DFT results

Compound & Symmetry & Case & Functional & Remark & Theoretical energy gap [eV] & experiment \\
\hline
ThK$_4$Se$_4$ & C2/m & - & HSE06 hybrid DFT & - & 2.71 & - \\
Mg$_5$CaAs$_4$ & P-3m1 & (0001) in-plane biaxial strain of +2%, no out-of-plane cell relaxation & HSEsol & - & 1.46 & - \\
V5W3Pd4 & I4mm & I4mm order with 50% unlike pairs & HSE06 hybrid DFT & - & 0.00 & - \\
anticotunnite Li$_2$O & - & ε$_{biax}$ = +3% in the (100) plane & DFT (PBEsol) & - & 5.05 & unstrained Li2O (Fm-3m): band gap = 8.0 eV (single crystal) \\
P$_8$Se$_{11}$O & P1 & - & HSE06+D3(BJ) & - & 2.63 & - \\
HgGe$_2$O$_5$ & P-1 & - & evGW0@r²SCAN & - & 2.82 & - \\
Co$_6$NbTaSc$_4$ & I4/mmm & - & HSE12s & - & 0.00 & - \\
Sr$_6$TeS$_4$Se & C2/m & under 0.5 GPa pressure & vdW-DF-C09 & - & 2.15 & - \\
LaTlInYSe4 & P2/m & on the lattice of LaTlInBiSe4 & TM & - & 0.86 & - \\
Ni3In2Se2 & R-3m & +1% biaxial strain in the (0001) plane & DFT (PBEsol) & - & 0.00 & - \\
C$_6$H$_{11}$Cl$_3$O$_2$ & P2$_1$/c & under 4 GPa pressure & DD-RSH-CAM & - & 9.28 & - \\
Pd$_8$Ir & I4/mmm & in the IrFe$_8$ lattice & r2SCAN meta-GGA & doubtful: it relaxed to a cell whose proportions differ from the given one's by over 8% & 0.00 & - \\
Cd$_4$Sb$_2$Se & I4/mmm & in the Cd$_4$Sb$_2$S lattice & HSE06 hybrid DFT & - & 0.00 & - \\
Ta$_2$Ca$_3$O$_3$Se$_4$ & P6$_3$ & - & r2SCAN meta-GGA & - & 0.00 & - \\
Sn2SSe3 & P3m1 & on the lattice of W2SSe3 & DFT-LDA & - & 0.00 & - \\
D03-ordered AlFe$_3$ & - & +1.5% [110] uniaxial strain & r2SCAN meta-GGA & - & 0.00 & unstrained AlFe3 (Fm-3m): band gap = 0 eV (metallic, no gap) \\
ZnPd$_2$Ca$_2$ & Immm & shear strain of +5.4% between the [010] and [100] directions & DFT (PBEsol) & - & 0.00 & - \\
hcp Kr & - & under 1.5 GPa pressure & PBE0 & - & 9.47 & Kr (solid, Fm-3m) at ambient pressure: band gap = 11.7 eV (20 K, optical absorption) \\
Rh$_2$YP$_2$ & P4/nmm & +2% [001] uniaxial strain & DFT-LDA & - & 0.00 & - \\
ZnCdMg$_2$O$_4$ & P3m1 & ε$_{biax}$ = +1.2% in the (0001) plane & HISS & - & 3.04 & - \\
FeSi$_2$ & Fm-3m & - & TM & - & 0.00 & FeSi2 (orthorhombic β, Cmce): band gap = 0.85 eV (298 K, direct) \\
YCd$_2$SrTe$_4$ & P2/m & - & AM05 & - & 0.00 & - \\
ZnPdLa$_2$As$_2$O$_2$ & P-4m2 & - & r2SCAN meta-GGA & - & 0.00 & - \\
FeCo3Si2 & C2/m & at 2.5 GPa & HSE06 hybrid DFT & doubtful & 0.00 & - \\